Calculated properties

| compound | symmetry | case | functional | remark | result |
|---|---|---|---|---|---|
| hexafluorobutadiene adsorbed on fluorinated α-Al2O3(0001), with 15.3 bridging F per nm² | - | molecular adsorption, coverage 0.73 nm⁻² | RPBE-D3//r2SCAN+rVV10 | not checked against measurements | adsorbate binding energy E_b (more negative = stronger binding) -0.24 eV |
| intermediate complex in the gas-phase oxidative addition reaction of Co(CO)3 with H2 yielding CoH2(CO)3 | - | doublet, with both the old and the new bonds | ωB97X-D3(BJ) | - | entropy minus the summed entropies of the isolated reactants, all at 1 bar and 298 K -106.0 J/(mol K); net charge of the first reactant fragment from Hirshfeld population analysis -0.04 e; spin density summed over the first reactant's atoms 1.00 |
| (0001) slab in vacuum with 6 cation layers cleaved from bulk wurtzite AlN (space group P6_3mc) | - | 2×2 surface unit cell (33 Å²) with 2 each of NH2⁻ and H⁺ adsorbed on the positive and negative sides, respectively | r2SCAN+rVV10 | not checked against measurements; unsure, as the film's gap is nearly or fully closed in r2SCAN+rVV10; rough | triplet–singlet energy difference (positive when the singlet is lower) 3.7 eV |
| gaseous Fe(CO)3(SMe2)⁻ | - | doublet, anion of: tricarbonyl(dimethyl sulfide)iron | ωB97X-D3(BJ) | - | ZPE correction 2.776 eV |
| La3 Pt4 | R-3 | r2SCAN-relaxed structure | GGA-PBEsol | - | Sharvin conductance per unit area through the (0001) plane 0.321 ×10¹⁵ S/m²; Sharvin conductance per unit area through the (10-10) plane 0.220 ×10¹⁵ S/m²; Sharvin conductance per unit area through the (11-20) plane 0.218 ×10¹⁵ S/m²; Sharvin conductance per unit area through the (10-11) plane 0.302 ×10¹⁵ S/m² |
| the reaction CH2C(CH)OH* → CH2C(CH)O* + H* on Rh(111) | - | - | harmonic transition-state theory on rev-vdW-DF2 | this method missed its lab check on barriers | base-10 logarithm of the forward reaction rate constant in s⁻¹ at 200 °C 5.6; base-10 logarithm of the forward reaction rate constant in s⁻¹ at 300 °C 6.8; base-10 logarithm of the forward reaction rate constant in s⁻¹ at 400 °C 7.7; log10 of the reverse rate constant in s⁻¹ at 300 °C, per site at unit coverages 7.2 |
| amorphous In-Ga-O with In:Ga = 1:1 | - | O atom (bonded to 1 In and 2 Ga; 3.01 Å from the defect) at interstitial H (charge +1; as a hydroxyl; nearest metals In at 2.7 Å, In at 2.7 Å, In at 2.7 Å, Ga at 3.0 Å and In at 3.3 Å) | LAK on r2SCAN geometries | such values missed their lab check; a learned potential made the glass | ¹⁷O NMR quadrupolar coupling parameter C_Q 4.24 MHz |
| amorphous InGaZnO_x (In/Ga/Zn molar ratio 1/1/2) | - | H atom (neighbours Zn at 1.67 Å (which has 3 O), In at 1.88 Å (5 O); nearest O at 2.73 and 2.83 Å) at an O vacancy holding one H (charge -1; as H on metal; the missing O was bonded to 3 In and 1 Zn; nearest metals Zn at 1.9 Å, In at 2.2 Å, In at 2.6 Å, In at 3.1 Å and Zn at 3.7 Å) | HSE06 on r2SCAN geometries | such values missed their lab check, which had only other elements; a learned potential made the glass; metals trap two of the electrons, and in HSE06 such forms are almost never as stable as charge +1; includes a lasting rearrangement of the glass | C_Q(²H) 0.073 MHz; EFG asymmetry parameter η 0.22 |
| gaseous chloromethane (CH3Cl) | - | Cl atom (bonded to C), free gas-phase molecule | r2SCAN on r2SCAN+rVV10 geometries | - | initial-state Bader charge of Cl (no core hole) -0.29 e; Bader charge on core-ionised Cl, counting the hole's positive charge 0.30 e |
| gaseous B(NHMe)3 | - | - | PBE0-D3(BJ) | - | central-atom-to-ligand B-N distance 1.428 Å; IAO net atomic charge on the central boron atom 0.40 e; QTAIM atomic charge q(B) at the central atom 2.26 e |
| pseudomorphic Rh on clean Ti-terminated TiN(111) | - | - | rev-vdW-DF2 | the same calculation in r2SCAN+rVV10 missed its lab check on wetting; the slab's magnetism may be an artefact | formation energy per atom of monolayer 1 relative to the unstrained bulk metal (negative = wetting) -0.92 eV; energy change per atom on transferring metal from its unstrained bulk to monolayer 2 0.87 eV; energy change per atom on transferring metal from its unstrained bulk to monolayer 3 0.27 eV; γ(1 ML/substrate) − γ(bare substrate), with μ_metal = E_bulk -1.91 J m⁻²; −E_ads per atom for the first monolayer, relative to free atoms (positive = bound) 7.03 eV |
| alpha-quartz SiO2 | P3221 | interstitial Au, charge +2, spin 1/2, about C2 symmetry, nucleus: Si with 4 O at 1.59 to 1.66 Å, 3.33 Å from the atom with the most spin, mean of 2 alike | PBEsol on HSE06 geometries | - | spin density integrated over the atom's Voronoi cell 0.000 electrons |
| H_i near the a-HfO2/a-InGaZnO4 interface | - | 6.8 Å deep in the amorphous InGaZnO4 measured from interface #1, number of O bonds 1 for charge +1 e and 1 for charge -1 e | r²SCAN | one site in one model; one charge is only metastable; the glass itself may hold the carrier; the H stays a proton, with its electrons on the stack's own atoms; the same calculation in HSE06 missed its lab check | (+1/-1) charge transition level above the a-InGaZnO4 VBM 2.42 eV |
| single Sb atom on a freestanding h-BN sheet, one layer thick, with one B atom removed | - | as-landed position, N_sheet = 71 with PBC | r2SCAN+rVV10 | - | energy of the highest occupied state referenced to the atom-side vacuum level -5.83 eV; lowest unoccupied molecular orbital (LUMO) energy with respect to the vacuum on the atom's side of the sheet -1.43 eV |
| NbSi2 (niobium disilicide) | P6222 | Nb vacancy | RPBE + dilute-defect thermodynamics | not checked against measurements | effective defect formation energy in the stoichiometric compound at low temperature 2.19 eV |
| 6.25% Ce-substituted polar orthorhombic HfO2 (Pca21) with layer-by-layer dopant filling of adjacent cation planes normal to b | - | uniform switching with interconversion of polar and spacer layers, Hf30Ce2O64 supercell, no external stress | DFT-LDA | not checked against measurements | energy difference between the reversed and initial states at fixed dopant positions -0.1 meV per formula unit; spontaneous polarisation along c, taken as half the switched charge 54.4 μC/cm2 |